Simulation summary

When selenium (C2/m) (3 GPa) is calculated with rVV10 (remark: doubtful: it relaxed to a cell whose proportions differ from the given one's by over 8%), the wavenumber of the lowest-lying optical phonon at the Brillouin zone centre (negative if imaginary) is 32.34 1/cm.
We ran r2SCAN+D3(BJ) on Bi1 Si1 Te3 (R-3) and found that its directional harmonic mean hole mass ⟨1/m$_{h}$*⟩⁻¹ is 0.613 mₑ.